Computed values

With DFT (PBEsol), we obtain for the (11-20) surface plane of MoAs (molybdenum monoarsenide) (P-6m2) (6.6 Å thick film) a work function of 4.6 eV.
With HSE06 hybrid DFT, we obtain for the SnPt8(110) surface (I4/mmm) (11.8 Å thick film) a work function of 5.5 eV.
Calculations on the (110) surface of NbW2Si6 (I4/mmm) (9.1 Å film) with r2SCAN meta-GGA yield a work function of 4.2 eV.
With rMS-RPBEl, we obtain for the B19′ TiNi(001) surface (9.3 Å thick film) a work function of 3.8 eV.
With r2SCAN+SOC, we obtain for the MoV6(100) surface (C2/m) (4.4 Å thick film) a work function of 3.8 eV.
Calculations on the Pd5Pt(010) surface (C2/m) (8.2 Å thick film) with TM yield a work function of 4.9 eV.
With MVS, we obtain for the Al5Ag3(110) surface (P4/mmm) (10.1 Å thick film) a work function of 4.5 eV.
Calculations on a slab model of the (11-20) surface of W2C (ditungsten carbide) (t ≈ 10 Å, outermost W atoms replaced with Mo) with SG4 yield a work function of 3.4 eV.
With HSE06 hybrid DFT, we obtain for the Sb4Se3Te3(001) surface (Immm) (10.8 Å thick film) (remark: doubtful) a work function of 4.4 eV.
With HSE06 hybrid DFT, we obtain for the Cu5Mg(100) surface (C2/m) (15.5 Å thick film) a work function of 4.3 eV.
With HSE06 hybrid DFT, we obtain for a slab model of the (110) surface of ZnRhHf2 (t ≈ 9 Å, outermost Rh atoms replaced with Cu) a work function of 4.3 eV.
Calculations on the InTi2(11-20) surface (P63/mmc) (4.7 Å thick film) with HSE06 hybrid DFT yield a work function of 4.2 eV.
With r2SCAN meta-GGA, we obtain for the (11-20) surface of ScHfN2 (R-3m) (7.9 Å film) a work function of 2.6 eV.
With DFT (PBEsol), we obtain for the NaCl-type gallium telluride(110) surface (4.1 Å thick film) a work function of 4.8 eV.
Calculations on the InZnY2(110) surface (P4/mmm) (12.7 Å thick film) with r2SCAN+SOC yield a work function of 3.7 eV.
Calculations on the AlCoRhRu(11-20) surface (P3m1) (4.1 Å thick film) with HSE06 hybrid DFT yield a work function of 4.3 eV.
Calculations on a (010) film of Pd6AuZn2 (about 11 Å thick ({001} on the underlying tetragonal axes), with Ni for the outermost Pd) with r2SCAN meta-GGA (remark: doubtful) yield a work function of 4.4 eV.
Calculations on the Ni5Mn(10-10) surface (P-62m) (14.8 Å thick film) with DFT (PBEsol) yield a work function of 4.6 eV.
With HSE06 hybrid DFT, we obtain for the Sn3Pt7(110) surface (C2/m) (7.6 Å thick film) a work function of 4.9 eV.
Calculations on the (001) surface of Y2GaTe (Cmcm) (8.2 Å film) with DFT-LDA yield a work function of 3.5 eV.
Calculations on the AlAu2Ti(110) surface (P4/mmm) (4.3 Å thick film) with MS0 yield a work function of 4.5 eV.
Calculations on the AlPt2Ba2(10-10) surface (R-3m) (6.3 Å thick film) with DFT (PBEsol) yield a work function of 2.9 eV.
Calculations on the RuMoNbC(11-20) surface (P-6m2) (7.5 Å thick film) with DFT (PBEsol) yield a work function of 4.0 eV.
With r2SCAN+SOC, we obtain for the LaCaBa(100) surface (P4/nmm) (3.9 Å thick film) (remark: doubtful: a label or description may not fit the structure that was computed) a work function of 2.5 eV.